Task: estimate the binary-encounter-Bethe (BEB) theory on Hartree-Fock orbitals with an ωB97M-V threshold result for gaseous Mo(NtBu)F2 (name: (tert-butylimido)difluoromolybdenum) (remark: not checked against measurements; Hartree-Fock's electronic state may differ from DFT's).
Answer: electron collisional ionisation rate coefficient in a Maxwellian plasma with kT_e = 2 eV 2.5e-16 m³/s, electron collisional ionisation rate coefficient in a Maxwellian plasma with kT_e = 3 eV 2.2e-15 m³/s, electron collisional ionisation rate coefficient in a Maxwellian plasma with kT_e = 5 eV 1.6e-14 m³/s and electron collisional ionisation rate coefficient in a Maxwellian plasma with kT_e = 10 eV 9.8e-14 m³/s

Q: What does binary-encounter-Bethe (BEB) theory on Hartree-Fock orbitals with an ωB97M-V threshold give for gaseous SiHCl2Br (name: bromodichlorosilane) (remark: not checked against measurements)?
A: The electron collisional ionisation rate coefficient in a Maxwellian plasma with kT_e = 2 eV is 1.9e-16 m³/s, the electron collisional ionisation rate coefficient in a Maxwellian plasma with kT_e = 3 eV is 2e-15 m³/s, the electron collisional ionisation rate coefficient in a Maxwellian plasma with kT_e = 5 eV is 1.5e-14 m³/s and the electron collisional ionisation rate coefficient in a Maxwellian plasma with kT_e = 10 eV is 8.7e-14 m³/s.

Task: estimate the binary-encounter-Bethe (BEB) theory on Hartree-Fock orbitals with an ωB97M-V threshold result for gaseous VO(NH2)3 (name: triamidooxovanadium) (remark: not checked against measurements; Hartree-Fock's electronic state may differ from DFT's).
Answer: electron collisional ionisation rate coefficient in a Maxwellian plasma with kT_e = 2 eV 2.9e-16 m³/s, electron collisional ionisation rate coefficient in a Maxwellian plasma with kT_e = 3 eV 2.2e-15 m³/s, electron collisional ionisation rate coefficient in a Maxwellian plasma with kT_e = 5 eV 1.4e-14 m³/s and electron collisional ionisation rate coefficient in a Maxwellian plasma with kT_e = 10 eV 7.6e-14 m³/s

Task: estimate the binary-encounter-Bethe (BEB) theory on Hartree-Fock orbitals with an ωB97M-V threshold result for gaseous BH(PH3) (name: hydrido(phosphine)boron) (remark: not checked against measurements).
Answer: electron collisional ionisation rate coefficient in a Maxwellian plasma with kT_e = 2 eV 7.4e-16 m³/s, electron collisional ionisation rate coefficient in a Maxwellian plasma with kT_e = 3 eV 3.7e-15 m³/s, electron collisional ionisation rate coefficient in a Maxwellian plasma with kT_e = 5 eV 1.7e-14 m³/s and electron collisional ionisation rate coefficient in a Maxwellian plasma with kT_e = 10 eV 6.6e-14 m³/s

Task: estimate the binary-encounter-Bethe (BEB) theory on Hartree-Fock orbitals with an ωB97M-V threshold result for gaseous WCl5 (name: tungsten pentachloride) (remark: not checked against measurements; Hartree-Fock's electronic state may differ from DFT's).
Answer: electron collisional ionisation rate coefficient in a Maxwellian plasma with kT_e = 2 eV 2.7e-16 m³/s, electron collisional ionisation rate coefficient in a Maxwellian plasma with kT_e = 3 eV 2.7e-15 m³/s, electron collisional ionisation rate coefficient in a Maxwellian plasma with kT_e = 5 eV 2.1e-14 m³/s and electron collisional ionisation rate coefficient in a Maxwellian plasma with kT_e = 10 eV 1.2e-13 m³/s

Q: What does binary-encounter-Bethe (BEB) theory on Hartree-Fock orbitals with an ωB97M-V threshold give for gaseous CoCl2Br (name: bromodichlorocobalt) (remark: not checked against measurements; Hartree-Fock's electronic state may differ from DFT's)?
A: The electron collisional ionisation rate coefficient in a Maxwellian plasma with kT_e = 2 eV is 1.8e-16 m³/s, the electron collisional ionisation rate coefficient in a Maxwellian plasma with kT_e = 3 eV is 1.9e-15 m³/s, the electron collisional ionisation rate coefficient in a Maxwellian plasma with kT_e = 5 eV is 1.4e-14 m³/s and the electron collisional ionisation rate coefficient in a Maxwellian plasma with kT_e = 10 eV is 8.1e-14 m³/s.

Task: estimate the binary-encounter-Bethe (BEB) theory on Hartree-Fock orbitals with an ωB97M-V threshold result for gaseous GeMe3F (name: fluorotrimethylgermane) (remark: not checked against measurements).
Answer: electron collisional ionisation rate coefficient in a Maxwellian plasma with kT_e = 2 eV 1.9e-16 m³/s, electron collisional ionisation rate coefficient in a Maxwellian plasma with kT_e = 3 eV 1.8e-15 m³/s, electron collisional ionisation rate coefficient in a Maxwellian plasma with kT_e = 5 eV 1.3e-14 m³/s and electron collisional ionisation rate coefficient in a Maxwellian plasma with kT_e = 10 eV 7.8e-14 m³/s

Task: estimate the binary-encounter-Bethe (BEB) theory on Hartree-Fock orbitals with an ωB97M-V threshold result for gaseous WF5(NHtBu) (name: (tert-butylamido)pentafluorotungsten) (remark: not checked against measurements; Hartree-Fock's electronic state may differ from DFT's).
Answer: electron collisional ionisation rate coefficient in a Maxwellian plasma with kT_e = 2 eV 1.2e-16 m³/s, electron collisional ionisation rate coefficient in a Maxwellian plasma with kT_e = 3 eV 1.4e-15 m³/s, electron collisional ionisation rate coefficient in a Maxwellian plasma with kT_e = 5 eV 1.2e-14 m³/s and electron collisional ionisation rate coefficient in a Maxwellian plasma with kT_e = 10 eV 8.9e-14 m³/s

Q: What does binary-encounter-Bethe (BEB) theory on Hartree-Fock orbitals with an ωB97M-V threshold give for gaseous B(OEt)3 (name: triethoxyborane (TEB)) (remark: not checked against measurements)?
A: The electron collisional ionisation rate coefficient in a Maxwellian plasma with kT_e = 2 eV is 2.6e-16 m³/s, the electron collisional ionisation rate coefficient in a Maxwellian plasma with kT_e = 3 eV is 2.6e-15 m³/s, the electron collisional ionisation rate coefficient in a Maxwellian plasma with kT_e = 5 eV is 2e-14 m³/s and the electron collisional ionisation rate coefficient in a Maxwellian plasma with kT_e = 10 eV is 1.3e-13 m³/s.

Task: estimate the binary-encounter-Bethe (BEB) theory on Hartree-Fock orbitals with an ωB97M-V threshold result for gaseous GeMe3(Me-amd) (name: (N,N'-dimethylacetamidinato)trimethylgermane) (remark: not checked against measurements).
Answer: electron collisional ionisation rate coefficient in a Maxwellian plasma with kT_e = 2 eV 8.3e-16 m³/s, electron collisional ionisation rate coefficient in a Maxwellian plasma with kT_e = 3 eV 5.6e-15 m³/s, electron collisional ionisation rate coefficient in a Maxwellian plasma with kT_e = 5 eV 3.4e-14 m³/s and electron collisional ionisation rate coefficient in a Maxwellian plasma with kT_e = 10 eV 1.8e-13 m³/s

Task: estimate the binary-encounter-Bethe (BEB) theory on Hartree-Fock orbitals with an ωB97M-V threshold result for gaseous Zr(SiCl3)Cl3 (name: trichloro(trichlorosilyl)zirconium) (remark: not checked against measurements; Hartree-Fock's electronic state may differ from DFT's).
Answer: electron collisional ionisation rate coefficient in a Maxwellian plasma with kT_e = 2 eV 3.5e-16 m³/s, electron collisional ionisation rate coefficient in a Maxwellian plasma with kT_e = 3 eV 3.5e-15 m³/s, electron collisional ionisation rate coefficient in a Maxwellian plasma with kT_e = 5 eV 2.7e-14 m³/s and electron collisional ionisation rate coefficient in a Maxwellian plasma with kT_e = 10 eV 1.6e-13 m³/s

Task: estimate the binary-encounter-Bethe (BEB) theory on Hartree-Fock orbitals with an ωB97M-V threshold result for gaseous Pt(PF3)4 (name: tetrakis(trifluorophosphine)platinum) (remark: not checked against measurements; Hartree-Fock's electronic state may differ from DFT's).
Answer: electron collisional ionisation rate coefficient in a Maxwellian plasma with kT_e = 2 eV 3.5e-16 m³/s, electron collisional ionisation rate coefficient in a Maxwellian plasma with kT_e = 3 eV 2.6e-15 m³/s, electron collisional ionisation rate coefficient in a Maxwellian plasma with kT_e = 5 eV 1.8e-14 m³/s and electron collisional ionisation rate coefficient in a Maxwellian plasma with kT_e = 10 eV 1.1e-13 m³/s

Q: What does binary-encounter-Bethe (BEB) theory on Hartree-Fock orbitals with an ωB97M-V threshold give for gaseous TiCl3(OSiH3) (name: trichloro(siloxo)titanium) (remark: not checked against measurements; Hartree-Fock's electronic state may differ from DFT's)?
A: The electron collisional ionisation rate coefficient in a Maxwellian plasma with kT_e = 2 eV is 1.8e-16 m³/s, the electron collisional ionisation rate coefficient in a Maxwellian plasma with kT_e = 3 eV is 2.1e-15 m³/s, the electron collisional ionisation rate coefficient in a Maxwellian plasma with kT_e = 5 eV is 1.8e-14 m³/s and the electron collisional ionisation rate coefficient in a Maxwellian plasma with kT_e = 10 eV is 1.1e-13 m³/s.

Task: estimate the binary-encounter-Bethe (BEB) theory on Hartree-Fock orbitals with an ωB97M-V threshold result for gaseous Zr(OEt)3 (name: triethoxozirconium) (remark: not checked against measurements; Hartree-Fock's electronic state may differ from DFT's).
Answer: electron collisional ionisation rate coefficient in a Maxwellian plasma with kT_e = 2 eV 1.3e-15 m³/s, electron collisional ionisation rate coefficient in a Maxwellian plasma with kT_e = 3 eV 6.5e-15 m³/s, electron collisional ionisation rate coefficient in a Maxwellian plasma with kT_e = 5 eV 3.4e-14 m³/s and electron collisional ionisation rate coefficient in a Maxwellian plasma with kT_e = 10 eV 1.7e-13 m³/s

Task: estimate the binary-encounter-Bethe (BEB) theory on Hartree-Fock orbitals with an ωB97M-V threshold result for gaseous Fe(C2H4)(CO)4 (name: tetracarbonyl(ethylene)iron) (remark: not checked against measurements; its ionization threshold is unsure; Hartree-Fock's electronic state may differ from DFT's).
Answer: electron collisional ionisation rate coefficient in a Maxwellian plasma with kT_e = 2 eV 3.5e-16 m³/s, electron collisional ionisation rate coefficient in a Maxwellian plasma with kT_e = 3 eV 2.4e-15 m³/s, electron collisional ionisation rate coefficient in a Maxwellian plasma with kT_e = 5 eV 1.6e-14 m³/s and electron collisional ionisation rate coefficient in a Maxwellian plasma with kT_e = 10 eV 9.2e-14 m³/s

Q: What does binary-encounter-Bethe (BEB) theory on Hartree-Fock orbitals with an ωB97M-V threshold give for gaseous InHCl (name: chlorohydridoindium) (remark: not checked against measurements)?
A: The electron collisional ionisation rate coefficient in a Maxwellian plasma with kT_e = 2 eV is 3.4e-16 m³/s, the electron collisional ionisation rate coefficient in a Maxwellian plasma with kT_e = 3 eV is 2.4e-15 m³/s, the electron collisional ionisation rate coefficient in a Maxwellian plasma with kT_e = 5 eV is 1.4e-14 m³/s and the electron collisional ionisation rate coefficient in a Maxwellian plasma with kT_e = 10 eV is 6.2e-14 m³/s.

Q: What does binary-encounter-Bethe (BEB) theory on Hartree-Fock orbitals with an ωB97M-V threshold give for gaseous InH(NH2)2 (name: diamidohydridoindium) (remark: not checked against measurements)?
A: The electron collisional ionisation rate coefficient in a Maxwellian plasma with kT_e = 2 eV is 3.2e-16 m³/s, the electron collisional ionisation rate coefficient in a Maxwellian plasma with kT_e = 3 eV is 2.3e-15 m³/s, the electron collisional ionisation rate coefficient in a Maxwellian plasma with kT_e = 5 eV is 1.4e-14 m³/s and the electron collisional ionisation rate coefficient in a Maxwellian plasma with kT_e = 10 eV is 6.8e-14 m³/s.

Task: estimate the binary-encounter-Bethe (BEB) theory on Hartree-Fock orbitals with an ωB97M-V threshold result for gaseous TiI2 (name: titanium diiodide) (remark: not checked against measurements; Hartree-Fock's electronic state may differ from DFT's).
Answer: electron collisional ionisation rate coefficient in a Maxwellian plasma with kT_e = 2 eV 1.6e-15 m³/s, electron collisional ionisation rate coefficient in a Maxwellian plasma with kT_e = 3 eV 9.2e-15 m³/s, electron collisional ionisation rate coefficient in a Maxwellian plasma with kT_e = 5 eV 4.3e-14 m³/s and electron collisional ionisation rate coefficient in a Maxwellian plasma with kT_e = 10 eV 1.6e-13 m³/s

Q: What does binary-encounter-Bethe (BEB) theory on Hartree-Fock orbitals with an ωB97M-V threshold give for gaseous GeH2(OMe) (name: dihydrido(methoxo)germanium) (remark: not checked against measurements)?
A: The electron collisional ionisation rate coefficient in a Maxwellian plasma with kT_e = 2 eV is 3.1e-16 m³/s, the electron collisional ionisation rate coefficient in a Maxwellian plasma with kT_e = 3 eV is 2e-15 m³/s, the electron collisional ionisation rate coefficient in a Maxwellian plasma with kT_e = 5 eV is 1.2e-14 m³/s and the electron collisional ionisation rate coefficient in a Maxwellian plasma with kT_e = 10 eV is 5.9e-14 m³/s.

Task: estimate the binary-encounter-Bethe (BEB) theory on Hartree-Fock orbitals with an ωB97M-V threshold result for gaseous RuH2(CO)2 (name: dicarbonyldihydridoruthenium) (remark: not checked against measurements; Hartree-Fock's electronic state may differ from DFT's).
Answer: electron collisional ionisation rate coefficient in a Maxwellian plasma with kT_e = 2 eV 3.4e-16 m³/s, electron collisional ionisation rate coefficient in a Maxwellian plasma with kT_e = 3 eV 2.5e-15 m³/s, electron collisional ionisation rate coefficient in a Maxwellian plasma with kT_e = 5 eV 1.5e-14 m³/s and electron collisional ionisation rate coefficient in a Maxwellian plasma with kT_e = 10 eV 7.7e-14 m³/s

Task: estimate the binary-encounter-Bethe (BEB) theory on Hartree-Fock orbitals with an ωB97M-V threshold result for gaseous EtPO3H2 (name: ethylphosphonic acid) (remark: not checked against measurements).
Answer: electron collisional ionisation rate coefficient in a Maxwellian plasma with kT_e = 2 eV 1e-16 m³/s, electron collisional ionisation rate coefficient in a Maxwellian plasma with kT_e = 3 eV 1.2e-15 m³/s, electron collisional ionisation rate coefficient in a Maxwellian plasma with kT_e = 5 eV 1e-14 m³/s and electron collisional ionisation rate coefficient in a Maxwellian plasma with kT_e = 10 eV 6.6e-14 m³/s

Q: What does binary-encounter-Bethe (BEB) theory on Hartree-Fock orbitals with an ωB97M-V threshold give for gaseous AlOCl (name: chlorooxoaluminium) (remark: not checked against measurements)?
A: The electron collisional ionisation rate coefficient in a Maxwellian plasma with kT_e = 2 eV is 1.9e-16 m³/s, the electron collisional ionisation rate coefficient in a Maxwellian plasma with kT_e = 3 eV is 1.6e-15 m³/s, the electron collisional ionisation rate coefficient in a Maxwellian plasma with kT_e = 5 eV is 1e-14 m³/s and the electron collisional ionisation rate coefficient in a Maxwellian plasma with kT_e = 10 eV is 5.3e-14 m³/s.

Q: What does binary-encounter-Bethe (BEB) theory on Hartree-Fock orbitals with an ωB97M-V threshold give for gaseous MoCpF2 (name: (cyclopentadienyl)difluoromolybdenum) (remark: not checked against measurements; Hartree-Fock's electronic state may differ from DFT's; a ground state's spin is unsure)?
A: The electron collisional ionisation rate coefficient in a Maxwellian plasma with kT_e = 2 eV is 5.7e-16 m³/s, the electron collisional ionisation rate coefficient in a Maxwellian plasma with kT_e = 3 eV is 3.5e-15 m³/s, the electron collisional ionisation rate coefficient in a Maxwellian plasma with kT_e = 5 eV is 2e-14 m³/s and the electron collisional ionisation rate coefficient in a Maxwellian plasma with kT_e = 10 eV is 1e-13 m³/s.

Task: estimate the binary-encounter-Bethe (BEB) theory on Hartree-Fock orbitals with an ωB97M-V threshold result for gaseous Cu(NH3) (name: amminecopper) (remark: not checked against measurements; Hartree-Fock's electronic state may differ from DFT's).
Answer: electron collisional ionisation rate coefficient in a Maxwellian plasma with kT_e = 2 eV 2.1e-15 m³/s, electron collisional ionisation rate coefficient in a Maxwellian plasma with kT_e = 3 eV 7.2e-15 m³/s, electron collisional ionisation rate coefficient in a Maxwellian plasma with kT_e = 5 eV 2.3e-14 m³/s and electron collisional ionisation rate coefficient in a Maxwellian plasma with kT_e = 10 eV 7e-14 m³/s